Calculated properties

Calculations on Ba3FeS5 (#62) with r²SCAN+rVV10 yield a calculated whole band gap of the insulating spin of 1.71 eV. Calculations on AlNd2Ni2 (#71) with r2SCAN yield a quadrupole coupling size (Al) of 5.70 MHz and a highest NQR line (Al) of 1.59 MHz.